First-principles data

Q: What does PET-OMAD-S (machine-learned potential) give for SrCu2Sn [P63/mmc]?
A: The incompressibility is 49 GPa.

Q: What does MACE-MPA-0 (machine-learned potential) give for an Ag-on-Ir substitution in IrNbTa₂ [P4₂/mmc] (1 in 8)?
A: The substitution energy E_sub is 2.82 eV.

Task: estimate the DFT-r2SCAN result for the (11-20) surface of AuSb [R-3m] (8.2 Å film).
Answer: calculated VBM–CBM gap 0.00 eV

Task: estimate the DFT-PBEsol result for a Ge-on-Ga substitution (8-fold site) in Al₄BaGa₃ [P4/mmm] (1 in 24).
Answer: substitution energy E_sub 0.19 eV

Q: What does DFT-HSE06 give for the (112̄0) facet of BeS₂Se₂Zn₃ [R3m] (7.6 Å film)?
A: The calculated VBM–CBM gap is 3.55 eV.

Q: What does DFT-HSE06 give for a Sb-on-Se substitution (6-fold site) in CsCuSe₃Zr [Cmcm] (1 in 18)?
A: The calculated largest E_g near the Fermi energy is 0.702 eV and the calculated E_gap (HOMO-LUMO) is 0.000 eV.

Task: estimate the DFT-PBEsol result for the (100) facet of Pb₃SeSn₂Te₄ [Imm2] (8.9 Å film).
Answer: electron affinity 3.96 eV

Task: estimate the MACE-MPA-0 (machine-learned potential) result for the (001) facet of BaCuSe₃Sn [P2₁/m] (8.6 Å film) (remark: doubtful: the cells may differ in a second way, such as a distortion that only some of them made, so their differences needn't come from the stated change).
Answer: surface energy γ 0.25 J/m²

Q: What does DFT-PBEsol give for Cs₂I₆Th [Fm3̄m] (remark: without LO-TO splitting)?
A: The highest-frequency Γ mode without LO–TO splitting is 151 cm⁻¹.

Q: What does DFT-PBEsol give for the (110) surface of CdZnS2 [Pmn21] (10.2 Å film)?
A: The electron affinity is 4.16 eV.

Experimentally, LiSn (phase not stated) has a band gap of 0 eV (metallic, no gap).
Q: What does DFT-HSE06 give for beta-LiSn?
A: The calculated VBM–CBM gap is 0.00 eV.

Q: What does PET-OMat-S (machine-learned potential) give for the (101̄0) facet of MgSr₅ [P6̄2m] (12.1 Å film)?
A: The surface energy γ is 0.31 J/m².

Q: What does DFT-r2SCAN give for Cu₂GaHf₂ [P4/mbm]?
A: The a-axis length is 6.535 Å and the c-axis lattice parameter is 3.839 Å.

Task: estimate the DFT-PBEsol result for TiTaB3 [Cmcm] (remark: without LO-TO splitting).
Answer: highest-frequency Γ mode without LO–TO splitting 898 cm⁻¹

Task: estimate the DFT-HSE06 result for RuCo5Ni4 [Pm].
Answer: density of states within about 0.4 eV of the Fermi energy 0.310 states/eV per atom, degree of spin polarisation around E_F -30.59 % and max. atomic spin moment m_s 2.181 Bohr magnetons

Task: estimate the DFT-HSE06 result for Cu₂MnS₄Zr [Fmm2].
Answer: calculated largest E_g near the Fermi energy 2.436 eV, calculated E_gap (HOMO-LUMO) 2.436 eV and max. atomic spin moment m_s 4.444 Bohr magnetons

Task: estimate the DFT-r2SCAN result for Cs₂Te₃ [Cmc2₁].
Answer: conduction-band effective mass 0.43 m₀

Q: What does DFT-r2SCAN give for K2RbTlCd2Si2S8 [P222]?
A: The direction-averaged hole mass m_h (harmonic mean) is 1.818 m₀.

Task: estimate the DFT-r2SCAN result for Cu₃Pd₈ [C2/m].
Answer: a-axis length 8.656 Å, lattice constant b 3.798 Å, c-axis lattice parameter 9.752 Å, D_calc 11.16 g/cm³, mean nearest-neighbour (NN) spacing 2.685 Å and angle between the a and c axes of the conventional cell 104.8 degrees

Q: What does DFT-HSE06 give for Bi substituting for Cd (next to 3 S and 1 Se) in MgCd3S3Se [P1] (1 in 12)?
A: The a-axis length is 4.196 Å, the lattice constant b is 7.226 Å, the c-axis lattice parameter is 7.294 Å, the average distance from the impurity site to the 4 nearest atoms is 2.841 Å and the ΔV/V (per-atom volumes) is 1.837 %.

Q: What does BEEF-vdW give for Ge₂HfTiV₂ [Cmcm] (remark: doubtful: it includes the strain energy of another functional's geometry)?
A: The ΔH_f is -0.54 eV/atom.

Q: What does DFT-r2SCAN give for Ag₃Al₂Au [Amm2]?
A: The average volume per atom is 16.4 Å3/atom.

Experiment gives undoped SiC (α (hexagonal), P63mc) a band gap of 3.0 eV.
Q: What does MN15 give for a Nb-on-Si substitution (site 3 of 5) in carborundum [P3m1] (1 in 35)?
A: The calculated largest E_g near the Fermi energy is 2.649 eV, the calculated E_gap (HOMO-LUMO) is 0.000 eV, the M_tot per cell is 1 Bohr magnetons and the max. atomic spin moment m_s is 0.603 Bohr magnetons.

Experimentally, AsS2Sb2 (C2/m) has a density of 5.21 g/cm³ (pääkkönenite, X-ray density).
Task: estimate the r²SCAN+D3(BJ) result for AsS₂Sb₂ [C2/m].
Answer: a-axis length 10.85 Å, lattice constant b 3.944 Å, c-axis lattice parameter 12.50 Å, D_calc 5.217 g/cm³, mean nearest-neighbour (NN) spacing 2.462 Å and angle between the a and c axes of the conventional cell 114.5 degrees

Q: What does TM give for Pb substituting for Si in MgCu2SiS4 [Pmn21] (1 in 4) (remark: doubtful: it includes the strain energy of another functional's geometry)?
A: The substitution energy E_sub is 2.30 eV.

Q: What does DFT-HSE06 give for the (100) facet of CaSc₂Zn₉ [C2/m] (8.5 Å film) (remark: doubtful: it includes the strain energy of another functional's geometry)?
A: The surface energy γ is 1.22 J/m².

Q: What does DFT-HSE06 give for Ag substituting for Si (site 2 of 3) in SiO2 [C2/m] (1 in 12) (remark: doubtful: it includes the strain energy of another functional's geometry)?
A: The substitution energy E_sub is 13.58 eV.

Task: estimate the rev-vdW-DF2 result for ZrTiS2Se2 [P2/m].
Answer: average volume per atom 22.2 Å3/atom

Q: What does vdW-DF-C09 give for N substituting for O (site 3 of 5) in Lu2TiSiO7 [Cm] (1 in 21) (remark: doubtful: it includes the strain energy of another functional's geometry)?
A: The substitution energy E_sub is 4.93 eV.

Task: estimate the DFT (LDA) result for a (100) film of Ag₅Al₃ (about 9 Å thick ({103} on the underlying tetragonal axes), with Pd for the outermost Ag).
Answer: calculated VBM–CBM gap 0.00 eV

Q: What does DFT-PBEsol give for the (110) facet of Lu₂O₇Zr₂ [C2/m] (16.3 Å film)?
A: The calculated VBM–CBM gap is 3.42 eV.

Task: estimate the WC result for the (010) facet of BiOsSe [P2₁/c] (9.6 Å film).
Answer: work function Φ 4.52 eV